First-principles data

| Crystal | Space group | Case | Method | Remark | Result |
|---|---|---|---|---|---|
| molybdenum monophosphide (MoP) | P-6m2 | oxygen interstitial, p(O<sub>2</sub>) = 1 bar, compound formation neglected | r2SCAN+rVV10 on rescaled r2SCAN geometries | not checked against measurements | log10 of the solubility in O atoms per host atom (100 °C) -7.3; log10 of the solubility in O atoms per host atom (400 °C) -6.3; log10 of the solubility in O atoms per host atom (800 °C) -5.8 |
| bare hexagonal La2O3(0001) | - | N atom (bonded to 2 C and Si, and to La of the surface; one of 2 alike) of intact adsorbed SiMe2(NMe2)2, coverage 0.83 per nm² | r2SCAN+rVV10 | - | bond length N-C 1.46 Å; bond length N-Si 1.98 Å; bond length N-La (to the surface) 2.62 Å; height above the adsorbate-free surface's top heavy atom 2.0 Å |
| m-zirconium(IV) oxide | - | defect pair of a calcium-for-zirconium substitution and a hydrogen interstitial, charge 0, spin 1/2, about C1 symmetry, nucleus: O with 1 H at 1.83 Å, 2 Zr at 2.02 to 2.09 Å and 1 Ca at 2.25 Å, 2.77 Å from the atom with the most spin | DD-PBE0 on HSE06 geometries | this charge is never the stable one | isotropic ¹⁷O hyperfine coupling a -3.68 MHz; axial ¹⁷O hyperfine coupling b (A∥ = a + 2b) -3.39 MHz; quadrupole coupling eQVzz/h of ¹⁷O 1.52 MHz; net spin on the atom (in its Voronoi cell) 0.018 electrons |
| gas-phase reaction MoH2Cp2 + SiF(OH)(OSiH3)2 → MoH(OSiF(OSiH3)2)Cp2 + H2 | - | second reactant: a molecular model of a silanol beside a fluoride; surface modeled: silica | ωB97X-D3(BJ) | - | activation entropy at 298 K and 1 bar (from separated reactants, singlet path) -195.2 J/(mol K); zero-point contribution to the activation enthalpy (from separated reactants, singlet path) -5.6 kJ/mol |
| indium monophosphide (InP) | - | native indium interstitial, net spin moment: 1 μB for charge +2, 0 μB for charge +1 | DFT (r2SCAN) | such values missed their lab check | relaxation energy (charge +2, from the geometry of charge +1) 0.18 eV; Huang Rhys factor (charge +2, from the geometry of charge +1) 7.6; effective phonon energy (charge +2, along the +2/+1 configuration coordinate) 22 meV; relaxation energy (charge +1, from the geometry of charge +2) 0.15 eV; Huang Rhys factor (charge +1, from the geometry of charge +2) 6.7; effective phonon energy (charge +1, along the +2/+1 configuration coordinate) 21 meV |
| platinum (Pt) | Fm-3m | Ru replacing Pt at the coherent twin interface with (111) twin plane | RPBE on r2SCAN geometries | not checked against measurements; this method finds another magnetic state | segregation energy (on the site nearest the fault plane, negative if bound) -0.007 eV; segregation energy (on the lowest site near the fault, negative if bound) -0.022 eV |
| TiN(111)/m-HfO<sub>2</sub>(001)/TiN(111) stack | - | O atom (bonded to 3 Hf at 2.02 to 2.20 Å; 2.4 Å from the defect's centre; 3.2 Å into the monoclinic HfO2(001) from the electrode's outer plane) at an O vacancy (0.9 Å outside the electrode's outer plane) in a stack | PBEsol ΔSCF on r2SCAN geometries | atoms' shifts narrowly missed their lab check; one small model of the interface; the shift's zero is unsure by a few tenths of an eV | core-level O 1s binding-energy shift (relative to the mean line 3 to 5.5 Å from the metal in the monoclinic HfO2(001) without the defect) -0.29 eV; initial-state part of the O 1s shift (relative to the mean line 3 to 5.5 Å from the metal in the monoclinic HfO2(001) without the defect) -0.15 eV; final-state (screening) part of the O 1s shift (relative to the mean line 3 to 5.5 Å from the metal in the monoclinic HfO2(001) without the defect) -0.14 eV |
| regular Si atom (as a self-trapping site) near the interface of nitrided SiO2 on Si(001) | - | 2.8 Å into the amorphous SiO2 from interface 1, at a site bonded to 2 N + 2 O, Fermi level at the VBM of Si | hybrid DFT (HSE06) | one site in one model; not checked against measurements | formation energy from the neutral site as built (charge 0) 0.00 eV |
| bare, unpassivated NiSi(010) (space group No. 62, Pnma setting, b shortest) | - | C atom (bonded to O and Co, and to Si of the surface) of intact adsorbed dicobalt hexacarbonyl tert-butylacetylene, adsorbed at an areal density of 0.44/nm² | r2SCAN+rVV10 | the thin slab distorts; the surface is metastable, as it has a lower form; partly dissociated, with a bond stretched by over 18%; a bond of the surface opens | bond length C-O 1.19 Å; bond length C-Co 1.89 Å; bond length C-Si (to the surface) 2.03 Å; height above the adsorbate-free surface's top heavy atom 2.0 Å |
| (101) surface of α-cristobalite SiO<sub>2</sub> with 4.9 Q³ silanols per nm² | - | reaction O-AlEt2* + H2O2 → O-AlEt(OOH)* + C2H6 (co-reactant's ligand exchange; following O-H* + AlEt3 → O-AlEt2* + C2H6; the grafted Al is bonded to one O and one OH of the surface), periodic cell with a 1.63 nm² cross section | r2SCAN+rVV10 | not checked against measurements; includes a rearrangement of the surface | adsorption energy before reaction (negative if bound) -0.94 eV |
| missing In atom near the interface of Al<sub>2</sub>O<sub>3</sub> on In<sub>0.5</sub>Ga<sub>0.5</sub>As(001) terminated by cations | - | 0.3 Å deep in In<sub>0.5</sub>Ga<sub>0.5</sub>As from its bottom cation-terminated (001) interface with Al<sub>2</sub>O<sub>3</sub> (interface 2), site with 2 As and 3 O nearest neighbors | hybrid DFT (HSE06) | one site in one model; shallow levels aren't counted; the defect moves or rebonds away from this site; includes a wider rearrangement of the stack | stable charge with the Fermi level at the VBM of In0.5Ga0.5As 1 e; stable charge with the Fermi level at the CBM of In0.5Ga0.5As -1 e |
| HO<sub>2</sub>⁻-mediated Ge–Ge bond oxidation of the Ge model cluster GeH<sub>2</sub>(GeH<sub>3</sub>)–GeH<sub>3</sub> in water | - | oxidation in a single elementary step, 1 molar etchant, 6 more waters included explicitly | ωB97M-V/SMD//B3LYP-D4 | this method missed its lab check; probably too high, as this functional overestimates saddles with a long O-O bond | electronic energy of the transition state relative to the separated reactants (2 Ge-O bonds form, Ge-Ge breaks and O-O breaks) 69.9 kJ/mol |